Computed values

| Crystal | Symmetry | Method | Remark | Enthalpy of formation [eV per atom] |
|---|---|---|---|---|
| Na2ThF6 | P-31m | r2SCAN+D3(BJ)-ATM+SOC | - | -3.79 |
| wurtzite-stannite copper cadmium germanium selenide | - | HSE06 | - | -0.47 |
| BaCuO2 | P3121 | MACE-MPA-0 (machine-learned potential) | - | -1.71 |
| Nb3 Se4 | #176 | MS0 | doubtful: it includes the strain energy of another functional's geometry | -0.90 |
| ordered Ta1.5Nb0.5MnIn | #139 | PBEsol | - | -0.02 |
| CuSnO3 (copper(II) stannate) | #51 | r2SCAN+rVV10 | doubtful: it includes the strain energy of another functional's geometry | -1.30 |
| Al2 Ba1 Mg6 | #123 | r2SCAN-L | - | -0.11 |
| C3 Ge1 Si4 | #6 | r²SCAN | - | 0.06 |